Computed values

cubic LiVO2 [Fd-3m] by r²SCAN => E_form -2.5 eV atom⁻¹
orthorhombic ScRuN [Ibam] by r²SCAN => E_form -1.4 eV atom⁻¹
V5Re5O24 [C2] by HSE => calculated direct band gap 1.22 eV, crystal density 4.69 g/cm3, energy relative to competing phases 60 meV per atom
monoclinic Lu2TiO5 [C2/m], non-spin-polarized by r²SCAN => V/N 12 Å³ per atom